Calculated properties

tetragonal Ag2PbS4Sr [I-42m] (uniaxial strain ε = -0.75% along [100]) was studied in r2SCAN, where its atomic volume equals 23.7 Å3/atom.
Zr2TiAu [P4/mmm] (+1.6% biaxial strain in the (100) plane, other dimensions held) was studied in optB86b-vdW, where its electronic density of states near the Fermi level (within about 0.2 eV) equals 0.923 states/eV per atom and its average band velocity magnitude at E_F equals 2.631 10⁵ m/s.
triclinic Br3ClKOV [P1] was studied in r²SCAN+rVV10 (remark: without LO-TO splitting), where its highest optical phonon frequency at Γ equals 971 1/cm.
orthorhombic N2NbZr [Pmmn] was studied in rSCAN (remark: doubtful: it includes the strain energy of another functional's geometry), where its ΔH_f equals -1.53 eV atom⁻¹.
hexagonal Li5Na [P-62m] was studied in PET-OMAD-S (machine-learned potential), where its G_H equals 3.79 GPa, its Young's modulus (Voigt–Reuss–Hill average) equals 10.28 GPa, its max. Γ phonon freq. (computed cell) equals 288.4 1/cm, its alloy formation energy referenced to the P63/mmc phases of sodium and lithium equals 25.46 meV atom⁻¹, its VRH Poisson's ratio equals 0.355 and its polycrystalline P-wave velocity equals 4.919 km/s.
PtFe2Ni [R-3m] was studied in HSE03, where its net magnetization equals 1.95 μB per atom.
trigonal NiGa2O4 (nickel gallate) [P-3m1] was studied in r²SCAN+rVV10, where its net magnetization equals 0.29 μB per atom.
tetragonal CsNbO3 (caesium niobate) [P4mm] was studied in HSE06, where its calculated lowest direct band-gap energy E_dir equals 3.915 eV.
hexagonal As2AuBa2Li [P-6m2] was studied in r2SCAN (remark: without LO-TO splitting), where its highest optical phonon frequency at Γ equals 340 1/cm.
tetragonal AlGa2InSb4 [I-4] (uniaxial strain ε = +2% along [110]) was studied in r2SCAN, where its lattice constant a equals 6.314 Å, its lattice parameter c equals 12.36 Å, its mass density equals 5.181 g/cm³, its ⟨d_NN⟩ equals 2.685 Å, its minimum distance from In to its nearest neighbors equals 2.818 Å and its longest In bond length in the first coordination shell equals 2.833 Å.
tetragonal BaNi2O7Ti2 [I4/mmm] was studied in r²SCAN+rVV10 (remark: not the ground state), where its ΔH_f equals -2.65 eV atom⁻¹.
rhombohedral SbSe3Tl3 [R3m] was studied in PBEsol, where its electron effective mass equals 0.27 m_e.